Computed values

According to HSE06, Cu2Ga2TeS3 (C2) has a calculated least direct gap of 1.81 eV.
According to r2SCAN+rVV10, a neutral Te vacancy in Mg3TeSe2 (Cc) has a change of the net moment by a vacancy of 0.00 μB.